Compound	Symmetry	System	Method	Lowest ω_opt(Γ) (< 0 if imaginary) [cm-1]	ε_∞ (isotropic average)	Isotropically averaged refractive index n(λ → ∞)
orthorhombic Cd2ZrO4 (cadmium zirconium oxide)	No. 55	on the lattice of Ca2ZrO4	r2SCAN	64.77	4.863	2.205